Calculated properties

ScTi2AlC [#127]
functional: isotropic Eliashberg theory in r2SCAN
T_c (iso. Eliashberg, r2SCAN): 0.1 K